[r2SCAN+rVV10//rev-vdW-DF2] MoH2Cp2* → MoH2(Cp)* + (Cp)* on Mo(110) at an O precoverage of 11.4 nm⁻², supercell area of 1.75 nm² (remark: the same calculation in rev-vdW-DF2 missed its lab check on clean surfaces' barriers; the layer has a lower arrangement that the search missed; the barrier may be far too high, as the path may not begin at the reactant's lowest pose; the saddle has no imaginary mode on a rigid slab; the layer rearranges into a higher form than its reference, and a lower one may exist; the clean surface was searched harder than the layer): transition-state energy relative to that on the clean surface, both referenced to the gas phase = 2.87 eV
[r2SCAN+rVV10//rev-vdW-DF2] reaction AlH3(N(CH3)3)* → AlH3* + N(CH3)3* on Ru(0001) precovered with 2.5 acac per nm², 1.59 nm² cell, acac: acetylacetonate (remark: the same calculation in rev-vdW-DF2 missed its lab check on clean surfaces' barriers; the barrier may be too high, as the path starts above the reactants' lowest state; only an estimate, as no saddle converged; the clean surface's cell may differ in width): transition-state energy relative to that on the clean surface, both referenced to the gas phase = 1.88 eV
[optB88-vdW//rev-vdW-DF2] reaction chd* → cyclo[CH2CHCHCHCHCH]* + H* on Ir(111) precovered with 2.5 Me-amd per nm², 1.61 nm² cell, Me-amd: N,N'-dimethylacetamidinate, chd: 1,3-cyclohexadiene (remark: the same calculation in rev-vdW-DF2 missed its lab check on clean surfaces' barriers; the clean surface's cell may differ in width): transition-state energy relative to that on the clean surface, both referenced to the gas phase = 1.14 eV
[optB88-vdW//rev-vdW-DF2] the reaction Rh(EtCp)(cod)* → Rh(cyclo[C(CHCH3)CHCHCHCH])(cod)* + H* on Rh(111) precovered with 5.7 NH per nm², 1.57 nm² cell, cod: 1,5-cyclooctadiene (remark: the same calculation in rev-vdW-DF2 missed its lab check on clean surfaces' barriers; it binds differently on the clean surface): transition-state energy relative to that on the clean surface, both referenced to the gas phase = 1.37 eV